First-principles data

- copper aluminum telluride (CuAl3Te5) [P1], (001) surface plane: r²SCAN+rVV10 surface energy 0.47 J/m²
- lead magnesium iridium oxide (Pb2MgIrO6) [C2/m], (100) surface plane: DFT-r2SCAN surface energy 0.92 J/m²
- cobalt zinc boride (Co2ZnB) [P-6m2], (20-21) surface plane: DFT-r2SCAN surface energy 1.87 J/m²
- barium iridium oxide (Ba2IrO5) [Pnma], (001) surface plane: DFT-r2SCAN surface energy 0.47 J/m²